Simulation summary

1. Hf2SnS6 (C2/m): SevenNet-l3i5+D3(BJ) (machine-learned potential) (remark: without LO-TO splitting) highest phonon wavenumber at q = 0 (without LO–TO splitting) 331 1/cm